Simulation summary

compound	symmetry	theory	formation energy [eV/atom]
SrAl2Te4	I422	HSE	-1.0
cesium yttrium tungsten oxide CsYW<sub>2</sub>O<sub>8</sub>	Pccm, no. 49	HSE	-2.6